First-principles data

Formula & Symmetry & Method & Lowest optical phonon at the zone centre (negative if imaginary) [cm⁻¹] \\
\hline
Ti$_4$HfN$_5$ & I4/mmm, No. 139 & DFT (PBEsol) & 119.8 \\